Simulation summary

Task: estimate the r2SCAN ΔSCF on r2SCAN+rVV10 geometries result for a Si atom (in SiH3; bonded to 3 H, and to O of the surface) of the adsorbed product of the step O-H* + SiH3(NiPr2) → O-SiH3* + HNiPr2 on (001)-oriented anatase TiO$_{2}$ after surface hydroxylation (4.7 × 10¹⁴ terminal OH groups/cm²) (coverage 0.78 per nm²) (remark: not checked against measurements; the real surface's full reconstruction is left out; the product may have lower forms).
Answer: Si 2p3/2 core-level shift (CLS) referenced to Si coordinated by 3 H and N in gas-phase SiH$_{3}$(NiPr$_{2}$) 0.26 eV, initial-state component of the Si 2p3/2 core-level binding energy shift, referenced to Si bonded to 3 H and N in isolated gas-phase SiH$_{3}$(NiPr$_{2}$) 1.15 eV and screening (final-state) component of the Si 2p3/2 XPS shift relative to Si bonded to 3 H and N in free SiH$_{3}$(NiPr$_{2}$) molecules -0.89 eV

Task: estimate the r²SCAN result for Co diffusion by exchange with a vacancy in nickel silicide NiSi$_{2}$ [#225] (on Ni's site, paired with a vacancy of Ni) (remark: this method missed its lab check; an upper bound).
Answer: extrinsic diffusion activation energy (fixed vacancy concentration) 4.05 eV

Task: estimate the rev-vdW-DF2 result for CH$_{3}$CH$_{2}$CH$_{2}$CH* → CH$_{3}$CH$_{2}$CH$_{2}$C* + H*, Al/Cu-terminated θ-CuAl$_{2}$(101).
Answer: C–H distance in the transition state, breaking bond 1.74 Å, imaginary frequency of the transition state (magnitude, rigid slab) 953 cm^-1, net atomic Bader charges summed over the adsorbate in the transition state -1.53 e and zero-point energy correction to the forward activation energy -0.13 eV

Q: What does HSE06 on r2SCAN geometries give for an In atom (bonded to 5 O; 3.99 Å from the defect) at an O vacancy (charge 0; the missing O was bonded to 1 In, 1 Ga and 2 Zn; nearest metals In at 1.6 Å, Ga at 1.9 Å, Zn at 2.1 Å, Zn at 2.1 Å and Zn at 3.5 Å) in a-InGaZnO (In:Ga:Zn = 1:3:6) (remark: such values missed their lab check, which had only other elements; a learned potential made the glass)?
A: The C_Q(¹¹⁵In) is 171 MHz.

Task: estimate the r²SCAN result for a Zn atom (bonded to 4 O; 3.80 Å from the defect) at an O vacancy (charge 0; the missing O was bonded to 1 In, 1 Ga and 1 Zn; nearest metals Zn at 1.5 Å, Ga at 1.7 Å, In at 2.5 Å, In at 3.1 Å and Ga at 3.4 Å) in a-InGaZnO (In:Ga:Zn = 3:2:1) (remark: such values missed their lab check; a learned potential made the glass).
Answer: ⁶⁷Zn C_Q 19.0 MHz and EFG asymmetry parameter η 0.28

Q: What does PBE0-D3(BJ)/SMD//B3LYP-D4 give for Ge–Si bond cleavage in GeH$_{2}$(OH)-SiH$_{3}$ (a cluster model of SiGe) by HF together with H$_{3}$O⁺ in aqueous solution (3 further explicit waters, etchant at 1 mol/L, its parts already together, an alternative to the lowest path found, associative path) (remark: this method missed its lab check; ωB97M-V's barriers for Ge and SiGe are far above those from measured etch rates)?
A: The Gibbs free energy barrier at 25 °C (largest rise from the reactants or any preceding minimum) is 176.1 kJ mol⁻¹.

Q: What does DD-r2SCAN + one-dimensional multiphonon theory with HSE06 coupling give for a Mn–H defect pair (Mn$_{Ga}$–H$_{i}$) in wurtzite GaN (net spin 4 μB at charge +1 and 5 μB at charge 0) (remark: from an extrapolated curve; such values missed their lab check badly, and real capture can be far faster)?
A: The hole-capture cross section of the 0 charge state at 300 K, direct multiphonon process is 1.2e-15 cm².

Task: estimate the RPBE on r2SCAN geometries result for Zr in solid solution in tantalum carbide Ta$_{2}$C [#164] (rich limits set by the pure elements or spontaneous vacancies, ignoring other compounds) (remark: the same calculation in r2SCAN missed its lab check).
Answer: activation energy for Ta-vacancy-mediated diffusion at equilibrium under Ta-rich conditions, referenced to the most stable site 8.27 eV and equilibrium activation energy for diffusion by the Ta vacancy mechanism, relative to its most stable site (C-rich limit) 7.28 eV

Q: What does RPBE give for diffusion of the pair of substitutional Cu and a vacancy on Si sites along the (114)[1-10] symmetric tilt grain boundary in C11b WSi2 (remark: not checked against measurements)?
A: The energy change on moving the defect from bulk WSi$_{2}$ to the boundary (negative if energetically favourable) is -2.59 eV.

Task: estimate the TASK result for an O vacancy near the interface of amorphous La2O3 on amorphous SiO2 (1.5 Å into the amorphous La2O3 from interface 2, at a site bonded to 4 La) (remark: one site in one model; a nearby site is lower; a lower state of another sort isn't counted; not converged with the cell's size; a lower structure may be missing; the same calculation in HSE06 missed its lab check).
Answer: U_eff (q = +1) 0.23 eV

Q: What does ωB97M-V//r2SCAN+rVV10 give for the ligand transfer O* + POCl3 → O-POCl2* + Cl*, which hands Cl to a top Mg atom (originally bonded to 5 O) on clean MgO(100) surface (1.41 nm² cell) (remark: not checked against measurements)?
A: The reaction energy from the separated reactants to the product is -1.86 eV.

Task: estimate the CCSD(T)//ωB97X-D3(BJ) result for the gas-phase dissociation RhCl(CO)3 → RhCl(CO)2 + CO (remark: not checked against measurements).
Answer: BDE(0 K) 1.33 eV

Task: estimate the r2SCAN on HSE06 geometries result for a Zr–Cu defect pair (Zr$_{Hf}$–Cu$_{i}$) in monoclinic HfO$_{2}$ (charge +2, spin 1/2, about C1 symmetry, nucleus: O with 1 Cu at 1.91 Å, 2 Hf at 2.15 to 2.18 Å and 1 Zr at 2.23 Å, 1.91 Å from the atom with the most spin) (remark: in a test radical the isotropic part was over 25% off the all-electron value).
Answer: ¹⁷O A$_{iso}$ -43.4 MHz and anisotropic ¹⁷O hyperfine coupling constant b (A∥ = a + 2b) -18.3 MHz

Task: estimate the rev-vdW-DF2 result for an ordered monolayer of the thiol C12H23F3S (R-SH → RS* + ½ H2, R = 12,12,12-trifluorododecyl) on pristine NiAl(110) (remark: not checked against measurements; a small difference, which magnifies errors).
Answer: ΔE$_{rxn}$ per additional molecule for a coverage change from 2.89 to 3.46 nm⁻² (exothermic if negative) -2.1 eV and ΔE$_{rxn}$ per additional molecule for a coverage change from 3.46 to 4.33 nm⁻² (exothermic if negative) -1.9 eV

Task: estimate the r2SCAN + defect scattering theory result for a single additional S atom in titanium silicide TiSi$_{2}$ [#70] (having taken the site of one Si, which it pushed off, with a the shortest axis and c the longest) (remark: not checked against measurements; less reliable, as a host atom has left its site).
Answer: isotropic average of the dilute-limit defect resistivity per at.% 15.4 μΩ cm per at.%, Δρ$_{0}$,a/c in the dilute limit 12.4 μΩ cm per at.%, residual resistivity increase per at.% of defects along [010], dilute limit 17.8 μΩ cm per at.% and residual resistivity increase per at.% of defects along [001], dilute limit 16.0 μΩ cm per at.%

Task: estimate the r2SCAN+rVV10 result for an unsupported ultrathin film of rutile-phase GeO$_{2}$ (P42/mnm) consisting of 6 cation planes parallel to (101) (2×1 cell, with 1 × (O replaced by 2 F) on each face per 46 Å² cell) (remark: not checked against measurements).
Answer: γ$_{surf}$ (mean of both faces, relative to the crystal and free HF and H2O at 0 K) 1.44 J m⁻², E$_{rel}$ (ref. bulk P42/mnm rutile + free HF + free H$_{2}$O, T = 0 K) 346.5 meV per cation, ΔE per O → 2 F exchange vs. the bare slab (HF in, H$_{2}$O out, negative if favorable) -1.811 eV, abs(E$_{vac}$(top face) − E$_{vac}$(bottom face)) 0.00 eV and ionisation energy minus that of the adsorbate-free film (taken from the bulk valence band edge, mean of both sides) 1.53 eV

Q: What does HSE give for gallium and scandium co-doped monoclinic Hf$_{0.5}$Zr$_{0.5}$O$_{2}$ (P21/c) on 3.12% and 3.12% of cation sites respectively, with 1.56% of O sites vacant for charge compensation (stress-free, one quasi-random Hf15Zr15GaScO63 cell)?
A: The mean static relative permittivity at constant strain is 18.4, the minimum principal static dielectric constant (clamped, constant strain) is 16.0, the intermediate principal static dielectric constant (strain-clamped) is 19.1 and the largest principal static ε$_{r}$ at constant strain is 20.1.

Q: What does LAK on r2SCAN geometries give for an In atom (bonded to 5 O; to 6 O without the defect; 2.43 Å from the defect) at an O vacancy holding two H (charge 0; as two H on metals; the missing O was bonded to 3 In and 1 Ga; nearest metals Ga at 1.9 Å, In at 2.3 Å, In at 2.4 Å, In at 2.8 Å and Zn at 3.3 Å) in reduced-density amorphous InGaZnO$_{4}$ (ρ = 5.53 g cm⁻³) (remark: such values missed their lab check, which had only other elements; a learned potential made the glass; includes a lasting rearrangement of the glass)?
A: The C_Q(¹¹⁵In) is -260 MHz.

Task: estimate the r²SCAN result for a vacancy of Se next to interstitial H in zinc-blende ZnSe [F-43m] (charge +1) (remark: such values missed their lab check, which had only other elements).
Answer: ΔE$_{B}$(Zn 2p) relative to the perfect crystal (initial state, mean of 2 atoms 2.0 Å from the defect centre) 0.47 eV, ΔE$_{B}$(Zn 2p) relative to the perfect crystal (initial state, mean of 2 atoms 3.3 Å from the defect centre) 0.85 eV, ΔE$_{B}$(Se 3d) relative to the perfect crystal (initial state, mean of 4 atoms 3.7 Å from the defect centre) 0.27 eV, ΔE$_{B}$(Se 3d) relative to the perfect crystal (initial state, mean of 2 atoms 3.8 Å from the defect centre) 0.34 eV, ΔE$_{B}$(Se 3d) relative to the perfect crystal (initial state, mean of 2 atoms 4.1 Å from the defect centre) 0.46 eV and ΔE$_{B}$(Se 3d) relative to the perfect crystal (initial state, mean of 4 atoms 4.3 Å from the defect centre) 0.48 eV

Q: What does HSE give for a Cu atom occupying a Zn lattice site in wurtzite OZn (net spin 2 μB at charge +1 and 1 μB at charge 0) (remark: the carrier changes its orbital on the way; such barriers missed their lab check, and real ones can be far lower)?
A: The classical activation energy for hole capture at charge 0, from the CC diagram is 0.09 eV.

Task: estimate the LAK on r2SCAN geometries result for β-Ga$_{2}$O$_{3}$ (space group C2/m) doped with 9.5×10²⁰ cm⁻³ Ta substituting for 2.5% of the Ga (periodic array of neutral dopants, site beside 6 O, at the undoped r2SCAN lattice, site symmetry m, no spin-orbit coupling) (remark: not checked against measurements).
Answer: E$_{F}$ − E$_{C}$ (rigid-band approximation, undoped host at the same electron concentration) 1.024 eV and density of states at E$_{F}$ with the host bands unperturbed and E$_{F}$ shifted to give the same electron concentration 1.7e+21 per eV per cm³

Q: What does r2SCAN ΔSCF on r2SCAN+rVV10 geometries give for a C atom (in C6H18N3Zr; bonded to 3 H and N; one of 6 alike) of the adsorbed product of the step O-H* + Zr(NMe2)4 → O-Zr(NMe2)3* + HNMe2 on OH-terminated α-cristobalite SiO$_{2}$(101) bearing 4.9 single Si–OH groups per square nanometer (coverage 0.61 per nm²) (remark: not checked against measurements; the product may have lower forms)?
A: The shift in C 1s binding energy from C bonded to 3 H and N in gas-phase Zr(NMe2)4 (mean over 8 atoms) is -0.22 eV, the initial-state part of the C 1s shift (relative to C bonded to 3 H and N in gaseous Zr(NMe2)4, a mean over 8 such atoms) is 0.43 eV and the screening part of the C 1s XPS binding-energy shift relative to C bonded to 3 H and one N in gas-phase TDMAZ, averaged over 8 such atoms is -0.65 eV.

Q: What does r2SCAN on HSE06 geometries give for Cr on La's site in hexagonal La2O3 [P-3m1] (charge 0, spin 3/2, about Cs symmetry, nucleus: O with 1 Cr at 1.94 Å and 3 La at 2.47 to 2.54 Å, 1.94 Å from the atom with the most spin)?
A: The ¹⁷O C$_{Q}$ is 1.04 MHz and the net unpaired spin inside the atomic Voronoi polyhedron is 0.045 electrons.

Q: What does r²SCAN give for an O atom (bonded to 4 In at 2.06 to 2.35 Å) (the higher in coupling of 2 such) in a-InGaZnO (In:Ga:Zn = 4:1:1) (defect-free, quenched sample 5) (remark: such values missed their lab check; a learned potential made the glass)?
A: The ¹⁷O QCC (C_Q) is -1.62 MHz and the EFG asymmetry parameter η is 0.60.

Task: estimate the r2SCAN with HSE06 band edges result for Pb on B's site in Al7BN8 [Cm] (an ordered alloy) (remark: spin-orbit coupling matters here, and is left out; a charge may not be stable; the host's gap may be too narrow; this method missed its lab check).
Answer: donor level (+/0) above E$_{v}$ 2.78 eV, donor level (+/0) below E$_{c}$ 2.30 eV, acceptor level (0/-) above E$_{v}$ 2.95 eV and acceptor level (0/-) below E$_{c}$ 2.14 eV

Task: estimate the HSE06 ΔSCF on r2SCAN geometries result for a Ga atom (with a share of the trapped electrons; neighbours O at 1.87, 1.88 and 1.89 Å; nearest metal In at 2.76 Å; 1.61 Å from the defect) at an O vacancy with one H 2.5 Å away (charge -1; as H on metal; the missing O was bonded to 2 In and 1 Ga; the metals nearest to the vacant site are In at 1.4 Å, Ga at 1.6 Å, In at 2.2 Å, In at 3.2 Å and In at 3.5 Å) in amorphous In-Ga-Zn oxide (In:Ga:Zn = 10:1:1) (remark: not checked against measurements; a learned potential made the glass; metals trap two of the electrons, and in HSE06 such forms are almost never as stable as charge +1; without the cell's charged background, about 0.2 eV higher per unit of positive charge).
Answer: Ga 2p core-level shift (CLS) from the mean Ga binding energy in the pristine film 0.07 eV

Task: estimate the binary-encounter-Bethe (BEB) theory on G0W0 levels//ωB97X-D3(BJ) result for gaseous SiH2Br2 (name: dibromosilane) (remark: not checked against measurements).
Answer: electron-impact TICS at 12 eV 0.397 Å², electron-impact TICS at 15 eV 2.30 Å², electron-impact TICS at 20 eV 5.56 Å², electron-impact TICS at 30 eV 9.57 Å², electron-impact TICS at 50 eV 12.1 Å² and electron-impact TICS at 70 eV 12.2 Å²

Q: What does RPBE give for a Fe atom occupying a Zr lattice site in rock salt NZr [#225] (remark: not checked against measurements)?
A: The elastic dipole P, with P$_{ij}$ = P δ$_{ij}$ (positive for expansion of the host) is -4.5 eV.

Q: What does TASK give for a Ge vacancy near the GeO$_{2}$/Ge(001) interface (5.1 Å into the Ge from interface 1, at a site bonded to 4 Ge) (remark: one site in one model; not converged with the cell's size; the same calculation in HSE06 missed its lab check)?
A: The U_eff (q = 0) is 0.58 eV, the U_eff (q = -1) is 0.14 eV and the U_eff (q = -2) is 0.51 eV.

Task: estimate the ωB97M-V/SMD//B3LYP-D4 result for the third transition state in the aqueous cleavage of the Si-H bond of SiH(SiH3)(OH)-H (a cluster model of silicon) by OH⁻ (3 further explicit waters, etchant at 1 mol/L, associative path; at this point: H transfer).
Answer: IAO partial charge of the central Si 1.23 e and leaving-hydrogen IAO charge -0.40 e

Q: What does HSE give for Mo at an interstitial site in 4H-CSi (4H polytype, charge +2, spin 1, about Cs symmetry, nucleus: Si with 4 C at 1.76 to 2.04 Å and 1 Mo at 2.24 Å, 2.24 Å from the atom with the most spin, mean of 2 alike) (remark: the ground state is unsure; the isotropic part lacks core polarization)?
A: The isotropic ²⁹Si hyperfine parameter A$_{iso}$ is 16.1 MHz and the silicon-29 dipolar hyperfine coupling constant (A∥ − A$_{iso}$)/2 is 1.07 MHz.

Q: What does HSE06-D3(BJ)//r2SCAN+rVV10 with a ωB97M-V cluster correction give for the etch step (*Si)2(*SiBr)SiBr + Cl(g) → (*Si)2SiBrCl + *SiBr• (Cl• breaking the Si-Si dimer bond) on Br-terminated Si(100)-(2×1), one Br per dimer atom (1.18 nm² cell) (remark: r2SCAN+rVV10 missed its lab check on barriers; a barrierless path may exist; semilocal DFT tends to lower or remove radicals' barriers; without the halogen atom's spin-orbit coupling)?
A: The energy of the TS referenced to the separated reactants is 0.23 eV.